BiRhBr6 in C2, sheet, 1 layer by r²SCAN+rVV10 => ionization potential 6.65 eV
Pb$_{4}$SnTe$_{5}$ (001) surface in I4/mmm, no. 139, 16.0 Å thick layer by HSEsol => theoretical smallest direct gap 0.917 eV [experimental value: Pb0.8Sn0.2Te (alloy, Fm-3m): band gap 0.21 eV (300 K, p-type, near-surface region, from extrapolation of capacitance curve, electrolyte capacitance-voltage)]
AsBa$_{2}$ (110) surface in Fm-3m, no. 225, 16.4 Å thick layer by vdW-DF2 (remark: doubtful: it includes the strain energy of another functional's geometry) => surface energy 0.38 J/m²
Hg$_{2}$Te$_{5}$Zn$_{3}$ (100) surface in I-4m2, no. 119, 8.8 Å thick layer by DFT-LDA => electron affinity 3.90 eV